Simulation summary

α-Al2O3 in R-3c, N on O's site next to interstitial Cu, charge +1, spin 1/2, about C1 symmetry, nucleus: O with 4 Al at 1.89 to 2.06 Å and 1 Cu at 2.03 Å, 2.03 Å from the atom with the most spin by DFT-HSE06 → ¹⁷O principal hyperfine coupling constant (smallest in magnitude) -13.0 MHz, ¹⁷O principal hyperfine coupling constant (middle by magnitude) -13.1 MHz, ¹⁷O principal hyperfine coupling constant (largest in magnitude) -35.9 MHz, A_iso^core(¹⁷O) 5.50 MHz
HfO2 in Pca21, Ta on Hf's site next to Y on Hf's site, charge +1, spin 1/2, about C1 symmetry, nucleus: O with 3 Hf at 2.09 to 2.17 Å and 1 Y at 3.04 Å, 2.7 Å from the atom with the most spin by DFT-HSE06 (remark: the electron may be partly the host's own) → ¹⁷O principal hyperfine coupling constant (smallest in magnitude) 0.35 MHz, ¹⁷O principal hyperfine coupling constant (middle by magnitude) 0.60 MHz, ¹⁷O principal hyperfine coupling constant (largest in magnitude) -24.0 MHz, A_iso^core(¹⁷O) 6.80 MHz